Within r²SCAN+rVV10, a single Na adatom on Zn(0001) is found to have a distance to the nearest Zn atom (at the easiest hop's saddle) of 2.88 Å, a height above the clean surface's outermost atom (at the easiest hop's saddle) of 2.34 Å, a Bader charge (at the easiest hop's saddle) of 0.85 e and a magnitude of its Hirshfeld spin moment (at the easiest hop's saddle) of 0.00 μB.